{"compound": "Si monovacancy in the vicinity of the Si0.75Ge0.25(001)/SiO2 interface with Si0.75Ge0.25 biaxially strained to the Si lattice parameter", "system": "2.0 Å into the Si0.75Ge0.25 from interface 2, site bonded to 4 Si", "method": "HSE", "remark": "one site in one model; one charge is only metastable; a nearby site is lower; a lower state of another sort isn't counted; the defect moves or rebonds away from this site; includes a wider rearrangement of the stack; the carrier is trapped on other atoms nearby; not converged with the cell's size; this method missed its lab check", "Et − Ev (+1/0), Si0.75Ge0.25 [eV]": -1.27, "thermodynamic transition level (+1/0), energy below the conduction band edge of Si0.75Ge0.25 [eV]": 2.19, "(+1/0) charge transition level above the a-SiO2 VBM [eV]": 3.12, "Ec − E(+1/0), amorphous SiO2 [eV]": 4.35}